GGA-PBEsol run on La3YO (Pm-3m), at 1 GPa finished: lowest zone-center optical phonon frequency (negative if imaginary) = 90.84 cm^-1